r2SCAN's bands fitted to HSE06's (with spin-orbit coupling) gives CuAu-I ordered In0.5Ga0.5As a band gap of the bands used, in HSE06 with spin-orbit coupling of 0.59 eV.

r2SCAN's bands fitted to HSE06's (with spin-orbit coupling) gives the silver indium telluride AgIn5Te8 (P-42m, tetragonal) a band gap of the bands used, in HSE06 with spin-orbit coupling of 0.90 eV.